We ran HSE on neutral rhodium on the zirconium site in RhZrAs in P31m, No. 157 (27-atom cell, from the pure elements) (remark: doubtful: it includes the strain energy of another functional's geometry) and found that its ΔEf is 2.6 eV.